Compound & Space group & Method & Remark & Formation energy referenced to the P63/m phases of LaH$_{3}$O$_{3}$ and YH$_{3}$O$_{3}$ [meV per atom] \\
\hline
LaYH$_{6}$O$_{6}$ & P$\bar{6}$, #174 & r²SCAN & doubtful: it includes the strain energy of another functional's geometry & 11.02 \\